First-principles data

romarchite (stannous oxide), N replacing O by HSE06 + a hydrogenic model with r2SCAN's band mass (remark: an unsure finite-size correction; this method missed its lab check) -> (-1/0) charge transition level above the VBM 0.11 eV, (-1/0) charge transition level below the CBM 0.23 eV
the gas-phase protolysis TaCl5 + CH3CH(CH3)OH → Ta(CH3CH(CH3)O)Cl4 + HCl by transition-state theory with Eckart tunneling on r2SCAN-D4//ωB97X-D3(BJ) (remark: the same calculation in ωB97M-V missed its lab check on rates; overstated, as the saddle lies below the reactants) -> log10 k at 100 °C (high-pressure limit, k in cm³ molecule⁻¹ s⁻¹) -12.0, log10 k at 200 °C (high-pressure limit, k in cm³ molecule⁻¹ s⁻¹) -12.7, log10 k at 300 °C (high-pressure limit, k in cm³ molecule⁻¹ s⁻¹) -13.1, log10 k at 400 °C (high-pressure limit, k in cm³ molecule⁻¹ s⁻¹) -13.3
amorphous InGaZnO4 of low density (5.24 g/cm³), O atom (bonded to 3 In and 1 Ga; 2.86 Å from the defect) at an O vacancy holding two H (charge 0; as two H on metals; the missing O was bonded to 2 Ga and 1 Zn; nearest metals Ga at 1.9 Å, Zn at 2.1 Å, Ga at 2.2 Å, In at 3.4 Å and Ga at 3.7 Å) by LAK on r2SCAN geometries (remark: such values missed their lab check; a learned potential made the glass) -> C_Q(¹⁷O) 2.33 MHz
indium(III) arsenide, Mo interstitial by DD-RSH-CAM (remark: a lower state may be missing; a charge may not be stable; this method missed its lab check on levels) -> zero-phonon line for electron capture in charge state +2 0.33 eV, lattice reorganization energy λ (e⁻ capture, initial q = +2) 0.21 eV, mean phonon energy of the q → q − 1 electron-capture transition with q = +2 21 meV, lower-bound estimate of the Huang–Rhys parameter S for electron trapping in charge state +2 9.7, classical barrier for nonradiative electron capture in the +2 charge state 0.02 eV
CsCl-type IrAl(110) with 7.9 F atoms per nm², deposited at random and annealed, mean of 2 samples, 101 Å² surface cell by PBEsol with spin–orbit coupling + Boltzmann transport (remark: the same calculation in r2SCAN missed its lab check on pure metals; a wider cell would probably scatter more) -> drift-momentum loss fraction 1 − p on electron scattering (specular = 0) 0.437, one surface's contribution to (ρ − ρ0)d in a thick film, averaged over all current directions 18.95 μΩ cm nm, surface-scattering contribution to the resistivity–thickness product per surface, thick-film limit, current along [001] 15.72 μΩ cm nm, surface-scattering contribution to the resistivity–thickness product per surface, thick-film limit, current along [1-10] 22.07 μΩ cm nm
initial intermediate in aqueous-phase Si–Ge bond breaking by HF in the SiH2F–GeH3 cluster model of SiGe, 3 further explicit waters, etchant at 1 mol/L, associative path; at this point: adduct by B3LYP-D4/C-PCM -> r(Si–Ge_leaving) 2.402 Å
AlCu3 (space group Pmmn), Cl replacing Cu, the 2b Cu site, with the a axis shorter than b by r2SCAN + defect scattering theory (remark: not checked against measurements) -> Δρ0,avg/c in the dilute limit 15.5 μΩ cm per at.%, dilute-limit defect resistivity per at.% for current along a 12.0 μΩ cm per at.%, dρ_0,b/dc (c → 0) 17.6 μΩ cm per at.%, Δρ0,c per at.% in the dilute limit 16.9 μΩ cm per at.%
RuCp2 adsorbed on amorphous HfO2 with 6.7 F per nm², coverage 0.84 per nm², intact by ωB97M-V//r2SCAN+rVV10 (remark: not checked against measurements; one small patch, and a learned potential made the glass; the surface is metastable, as it has a lower form) -> adsorption energy (negative if bound) -1.19 eV